Simulation summary

[DFT-r2SCAN] rhombohedral BaTiO3 (R3m), S on O's site: QTAIM charge of the S atom with the defect in the +4 charge state = 1.18 e, QTAIM charge of the S atom with the defect in the +2 charge state = -0.16 e, QTAIM charge of the S atom with the defect in the 0 charge state = -1.13 e
[r²SCAN+rVV10] H-saturated diamond(110), neutral S atom on C's site, 1.07 nm² cell (remark: a carrier lies partly on the slab's underside; the reference's carrier lies at the surface, so it depends on that one's depth): QTAIM charge of the S atom in the top atomic layer = 0.41 e